Simulation summary

Compound, Symmetry, System, Functional, Remark, Result, lab value
scheelite lanthanum niobate, -, +1.6% equibiaxial strain in (001), DFT-r2SCAN, -, unit cell dimension a 5.493 Å; cell parameter along the c axis 11.47 Å; ρ 5.678 g/cm³; avg. NN distance rNN 1.977 Å; shortest Nb–neighbor distance in the first coordination shell 1.872 Å; longest Nb bond length in the first coordination shell 1.872 Å, "unstrained LaNbO4 (monoclinic, C2/c): density 5.906 g/cm³ (powder, X-ray density, XRD unit cell)"
AcCuF₆, #12, under 10 GPa pressure, PBEsol+SOC, -, net spin moment 0.00 μ_B/atom, -
Pt₂CuZn, #65, -, DFT (LDA), -, DOS near EF (about ±0.2 eV) 0.389 states/eV per atom; mean carrier speed at the Fermi energy 6.618 10⁵ m/s, -
PbZn3Se4, R3m, -, DFT-PBEsol, -, CBM effective mass 0.56 mₑ, -
SrLa2F8, C2/m, -, vdW-DF-cx, -, volume per atom 15.1 Å³/atom, -
SrCuGa, P4/nmm, -, MACE-MPA-0 (machine-learned potential), -, E_form -0.31 eV per atom, -
Rh₂Pd₃, #139, -, DFT-r2SCAN, without LO-TO splitting, top zone-centre optical mode 222 cm-1, -
Zr₄RuRh, #123, -, SevenNet-0 (machine-learned potential), -, GH 12.25 GPa; Young's modulus E in the Hill approximation 35.52 GPa; stiffness matrix element C11 150.3 GPa; stiffness matrix element C12 125.9 GPa; stiffness matrix element C13 99.42 GPa; stiffness matrix element C33 126.5 GPa, -
Be₅Pt, #216, +1.12% [001]/[110] shear strain, DFT-r2SCAN, -, lowest optical phonon frequency at Γ (imaginary shown as negative) 279.2 cm-1, -
Pb4MgTeSe4, I4/m, -, GFN1-xTB (tight binding), -, GH 38.37 GPa; Young's modulus E in the Hill approximation 98.67 GPa; stiffness matrix element C11 194.2 GPa; stiffness matrix element C12 42.79 GPa; stiffness matrix element C13 -3.57 GPa; stiffness matrix element C33 231.6 GPa, -
CuAg₂C₃N₃S₃, #8, +1.2% equibiaxial strain in (001), BEEF-vdW, -, strain energy per atom 0.484 meV per atom; average of the two in-plane principal stresses (tension taken as positive) 0.392 GPa, -
CsLuO₂, #194, -, PBEsol0, -, calculated min. direct gap 5.070 eV, -
B₄PAsSb₂, #25, -, mTASK, -, orientationally averaged effective hole mass (harmonic average) 0.194 mₑ, -
ordered Mg₀.₂₅Hg₀.₅Zn₀.₂₅Te, #25, fixed CdHg₂ZnTe₄ cell, DFT-r2SCAN, without LO-TO splitting, top zone-centre optical mode 245 cm-1, -
In₆GaP₇, #160, -, DFT-r2SCAN, -, lowest optical phonon frequency at Γ (imaginary shown as negative) 32.37 cm-1; Tr(κL)/3 at 300 K 37.12 W/m-K; phonon thermal conductivity perpendicular to the c-axis at 300 K 38.54 W/m-K; c-axis lattice thermal conductivity at 300 K 34.28 W/m-K; mean κ_lat of the monoisotopic crystal at T = 300 K 37.48 W/m-K, -
Ba3P2Se8, R-3m, -, SevenNet-0 (machine-learned potential), -, volume per atom 30.5 Å³/atom, -
Ta₂NbSb, #131, -, optB88-vdW, -, DOS near EF (about ±0.2 eV) 0.487 states/eV per atom, -
ordered BaS₀.₂Se₀.₈, #71, -, DFT-r2SCAN, without LO-TO splitting, top zone-centre optical mode 194 cm-1, -
Ta2CdCl6, C2/m, -, r2SCAN+D3(BJ), without LO-TO splitting, top zone-centre optical mode 338 cm-1, -
zinc hexafluorozirconate, #148, uniaxial [0001] strain of +1.6%, DFT-HSE06, -, calculated min. direct gap 8.776 eV, -
Ti₂CN₄, #164, -, GW (G₀W₀@r2SCAN), -, calculated energy band gap 1.81 eV, -
NbRuSi, #187, +2% equibiaxial strain in (101̄0), DFT-HSE06, -, calculated energy band gap 0.00 eV, "unstrained NbRuSi (TiFeSi type, oI36, Ima2): band gap 0 eV (a metal, no gap)"
NaCuSe, #63, -, DD-PBE0, -, calculated min. direct gap 3.274 eV, -
SnZn₄Se₂Te₃, #160, -, DFT-r2SCAN, doubtful: it relaxed to a cell whose proportions differ from the given one's by over 8%, DOS near EF (about ±0.2 eV) 0.133 states/eV per atom, -